DFT results

vdW-DF2 run on trigonal zinc hexafluorostannate (ZnSnF6) (P312) finished: electron effective mass m* = 0.49 mₑ
GGA-PBEsol run on triclinic Ag4 C2 O1 S5 (P1) finished: electron effective mass m* = 0.63 mₑ
GGA-PBEsol run on monoclinic Mg4 S1 Te3 (Cm) finished: electron effective mass m* = 0.20 mₑ
HSE06 hybrid DFT run on KScSSe (P3m1) (remark: doubtful) finished: electron effective mass m* = 0.97 mₑ
HSE06 hybrid DFT run on Al5AsSb4 (Cm) finished: electron effective mass m* = 0.33 mₑ
r2SCAN meta-GGA run on tetragonal Br2 Cl2 Cs1 Ge1 Rb1 (I4mm) finished: electron effective mass m* = 0.20 mₑ
TASK run on monoclinic Ge1 Li2 Se4 Th1 (P2/m) finished: electron effective mass m* = 0.92 mₑ
LAK run on tetragonal In2 Na1 Sb1 Te2 (I-4m2) finished: electron effective mass m* = 0.10 mₑ